Simulation summary

| Formula | Space group | Functional | Remark | Result |
|---|---|---|---|---|
| WPtHg | P4/nmm | DFT (r2SCAN) | - | density of states within about 0.2 eV of the Fermi level 0.468 states/eV per atom |
| monoclinic Zn2Si2Bi3Sb | C2 | DFT (r2SCAN) | - | energy of formation 0.14 eV/atom |
| orthorhombic Al2GaN3 | C222 | DFT (r2SCAN) | - | density 4.270 g/cm³; mean distance to the nearest neighbour 1.900 Å; lattice constant a 4.415 Å; lattice constant b 13.24 Å; lattice constant c 4.409 Å; mean distance from the N site to its 4 nearest neighbours 1.911 Å |
| RbNa2CuO2 | I4/mmm | SevenNet-l3i5 (machine-learned potential) | without LO-TO splitting | top optical phonon 613 cm-1 |